Formula & System & Functional & Result \\
\hline
Ba/Mo co-substituted HfO2 (monoclinic, P21/c) with cation fractions of 3.12% and 3.12%, respectively & zero external stress, random alloy modelled by one Hf30BaMoO64 SQS & r²SCAN+rVV10 & Q_Bader(Ba), mean 1.53 e; Q_Bader(Hf), mean 2.72 e; Q_Bader(Mo), mean 2.84 e; Q_Bader(O), mean -1.34 e \\
antipolar orthorhombic (Pbca) ZrO2 with Ba on 6.25% of the cation sites and W on 6.25% of the cation sites & stress-free, one quasi-random Zr28Ba2W2O64 cell & r²SCAN+rVV10 & Q_Bader(Ba), mean 1.55 e; Q_Bader(Zr), mean 2.68 e; Q_Bader(W), mean 3.13 e; Q_Bader(O), mean -1.32 e \\
monoclinic (P21/c) Hf0.5Zr0.5O2 with Ba on 3.12% of the cation sites and W on 3.12% of the cation sites & stress-free, one quasi-random Hf15Zr15BaWO64 cell & r²SCAN+rVV10 & Q_Bader(Ba), mean 1.53 e; Q_Bader(Hf), mean 2.72 e; Q_Bader(Zr), mean 2.68 e; Q_Bader(W), mean 3.13 e; Q_Bader(O), mean -1.34 e \\
(Ba, W)-codoped t-ZrO2 (P42/nmc) with dopants on 3.12% and 3.12% of cation sites, respectively & zero external stress, random alloy modelled by one Zr30BaWO64 SQS & r²SCAN+rVV10 & Q_Bader(Ba), mean 1.53 e; Q_Bader(Zr), mean 2.69 e; Q_Bader(W), mean 3.10 e; Q_Bader(O), mean -1.33 e \\